Simulation summary

## PdAs₂O₆ (palladium metaarsenate) [P3̄1m], (0001) face, terminated by a half-occupied layer of Pd over 3 O, from the bulk band edges
HSE06 hybrid DFT results
electron affinity χ: 3.3 eV

## Na₂O₈P₂V [P2₁/c], (010) face, terminated by O over Na, from the bulk band edges
HSE06 hybrid DFT results
electron affinity χ: 2.6 eV

## Sb3AsSe6 [P21/m], (001) surface, ending in Se over Sb and Se, from the bulk band edges
r2SCAN+rVV10 results
electron affinity χ: 4.7 eV

## Cs2Ca3(SO4)4 [P21/c], (100) surface, ending in O over SO2, from the bulk band edges
r2SCAN meta-GGA results
electron affinity χ: 1.5 eV

## Ag₃Al₂InSe₆ [I4̄], (103) face, terminated by 3 Se over In₂Al, from the bulk band edges
HSE06 hybrid DFT results
electron affinity χ: 4.5 eV

## Be2Ge2As3P [C2], (11-1) surface, ending in P over BeGe, from the bulk band edges
HSE06 hybrid DFT results
electron affinity χ: 4.2 eV

## FeIrO₆Zn [P3̄1c], (0001) face, terminated by Zn over 3 O, from the bulk band edges
HSE06 hybrid DFT results
electron affinity χ: 4.7 eV

## KCaBr₃ (potassium calcium bromide) [Pnma], (010) face, terminated by KBr over Br, from the bulk band edges
HSE06 hybrid DFT results
electron affinity χ: 1.0 eV

## BiHO₆Se₂ [Cmc2₁], (100) face, terminated by 2 O over BiHSe₂O₂, from the bulk band edges
HSE06 hybrid DFT results
electron affinity χ: 1.8 eV

## O₇TaY₃ [Cmcm], (001) face, terminated by 2 O over YTa, from the bulk band edges
r2SCAN meta-GGA results
electron affinity χ: 2.0 eV

## In₂Te₃ (indium(III) telluride) [Imm2], (130) face, terminated by In over Te, from the bulk band edges
r2SCAN+rVV10 results
electron affinity χ: 4.9 eV

## Na₂S₂O₇ (sodium disulfate) [P1̄], (100) face, terminated by O over NaO, from the bulk band edges
r2SCAN meta-GGA results
electron affinity χ: 1.4 eV

## C₁₁H₁₀Cl₂CuIN₂S₂ [P1̄], (100) face, terminated by H (out of CH) over S (out of CS), C (out of CH), H (out of CH), H, C, S, C (out of CS), C, C (out of CH) and H, from the bulk band edges
HSE06 hybrid DFT results
electron affinity χ: 1.9 eV

## ClHMnO [Pnma], (101) face, terminated by Cl over Cl and H, from the bulk band edges
r2SCAN+U+rVV10 results
electron affinity χ: 2.9 eV

## orthorhombic thallium(I) iodide, (001) face, terminated by TlI over TlI, from the bulk band edges
r2SCAN+rVV10 results
electron affinity χ: 3.2 eV
experiment: TlI (Cmcm): electron affinity = 3 eV (p-type)

## Ge₂MgO₅ [P1̄], (001) face, terminated by a half-occupied layer of Ge over O, from the bulk band edges
r2SCAN meta-GGA results
electron affinity χ: 4.0 eV